* RuIrNiAl3 (space group P3m1): PBEsol K$_0$ 212 GPa